Computed values

AlHBr2* -> AlBr2* + H* on γ-TiAl(110) with Al termination was studied in optB88-vdW//rev-vdW-DF2 (remark: the same calculation in rev-vdW-DF2 missed its lab check), where its activation barrier from the adsorbed reactant equals 0.18 eV and its energy of the transition state relative to the gas-phase reactant equals -1.89 eV.
Within rev-vdW-DF2, scission of surface-bound Zn(C2H5)2 into surface-bound Zn(C2H5) and C2H5 on Rh(111) predosed with Cl to 6.0 atoms/nm² (1.01 nm² cell) (remark: this method missed its lab check on clean surfaces' barriers) is found to have an activation barrier from the adsorbed reactant of 0.06 eV.
the splitting of adsorbed Al(CH3CH(CH2)CH3)Cl2 into surface-bound Al(CH3CH(CH2)CH3)Cl and one chlorine adatom on the Al/Ir-terminated (110) face of IrAl was studied in RPBE//rev-vdW-DF2 (remark: the saddle has no imaginary mode on a rigid slab), where its activation barrier from the adsorbed reactant equals 0.26 eV and its energy of the transition state relative to the gas-phase reactant equals -0.51 eV.
Within r2SCAN+rVV10//rev-vdW-DF2, the surface reaction IrH(PF3)_ads → IrH_ads + PF3_ads over Ir(111) (remark: the same calculation in rev-vdW-DF2 missed its lab check; an earlier saddle may be higher) is found to have an activation barrier from the adsorbed reactant of 0.68 eV.
Within r2SCAN+rVV10//rev-vdW-DF2, H loss from adsorbed CH2OH to give CHOH* and H* on β-Mo2N(001) with Mo/N termination (remark: the same calculation in rev-vdW-DF2 missed its lab check; the program warned about an electronic state) is found to have an activation barrier from the adsorbed reactant of 0.75 eV.
the reaction COH* → CO* + H* on Al-terminated Al3Ti(110) was studied in r2SCAN+rVV10//rev-vdW-DF2 (remark: the same calculation in rev-vdW-DF2 missed its lab check), where its activation barrier from the adsorbed reactant equals 0.72 eV.
Within rev-vdW-DF2, dissociation of cyclic CH(SiCl2)CHCHCHCH* into (Cp)* + SiCl2* on Si-terminated CoSi2(111) (remark: this method missed its lab check) is found to have an activation barrier from the adsorbed reactant of 0.43 eV.
Within optB88-vdW//rev-vdW-DF2, the loss of one H atom from adsorbed CH3N(CH3)CH2CHN(CH)CH3 to the Al/Co-terminated CoAl(110) surface, leaving CH3N(CH3)CH2CHN(C)CH3* and H* (remark: the same calculation in rev-vdW-DF2 missed its lab check) is found to have an activation barrier from the adsorbed reactant of 0.55 eV.